r2SCAN+rVV10 run on H-covered Si(110), reaction GeCl4(g) + H* → GeCl3* + HCl(g) (exchange with a surface group; the two bonds swap partners) at a surface Si atom, 1.25 nm² cell finished: TS bond length of the new Ge-Si bond = 2.80 Å, TS bond length of the new Cl-H bond = 1.80 Å, TS bond length of the scissile Ge-Cl bond = 2.60 Å, TS bond length of the scissile Si-H bond = 1.78 Å, lower bound on the imaginary barrier frequency ω‡ = 805 cm-1